DFT results

formula	space group	case	functional	lowest q = 0 optical phonon frequency ν<sub>opt</sub> (minus sign if imaginary) [cm⁻¹]
ordered Sn<sub>0.5</sub>Si<sub>0.5</sub>O<sub>2</sub>	Cmmm, orthorhombic	+4.5% shear strain between [100] and [010]	rigid-ion Morse (force field)	-216.7